1. MgCu2Au (Pmmn): DFT (r2SCAN) mean ε2 over 800–2500 nm (interband only, no Drude term) 32
2. LaCu2Ag2 (I4/mmm): DFT (r2SCAN) PDOS(EF) of lanthanum 5d orbitals per eV per atom of La 0.89, PDOS(EF) of lanthanum 4f orbitals per eV per atom of La 0.097, PDOS(EF) of copper 3d orbitals per eV per atom of Cu 0.083, PDOS(EF) of silver 4d orbitals per eV per atom of Ag 0.052
3. GdCo3P2 (Pmmn): DFT (r2SCAN) D(EF) 0.49 per eV per atom
4. Dy4PdGa12 (Im-3m): DFT (r2SCAN) unscreened Drude plasma frequency ħω_p 3.65 eV, lowest volume plasmon energy Ep 14.42 eV, plasmonic FOM (−Re ε/Im ε) at 633 nm 0.15, total solar absorptance of an opaque surface 33 %, T_lum (film thickness 10 nm) 15 %, mean ε2 over 800–2500 nm (interband only, no Drude term) 60
5. Na3Zn2AuO6 (C2/m): r²SCAN shifted to the HSE06 gap static index of refraction (electronic only) 2.16, high-frequency dielectric constant ε∞ 4.67, real refractive index (589 nm) 2.27, long-wavelength birefringence 0.204, birefringence at 589 nm 0.256, Abbe no. 13
6. RbCaTmBr6 (P-31c): r²SCAN+rVV10 shifted to the HSE06 gap refractive index perpendicular to the c axis at 589 nm 1.75, refractive index for 589 nm light polarised parallel to the c-axis 1.74
7. In2Ga2Sn (P4/mbm): DFT (r2SCAN) imaginary part of the interband dielectric function at 3 eV 6.5, imaginary part of the interband dielectric function at 5 eV 1.6
8. NpOBr (P4/nmm): hybrid DFT (HSE06) calculated min. direct gap 2.86 eV